Simulation summary

Formula & Space group & Case & Functional & Calculated direct gap Eg,dir [eV] \\
\hline
Zn4HgSeTe4 & P1 & +0.8% biaxial strain in the (001) plane & r²SCAN0 & 2.414 \\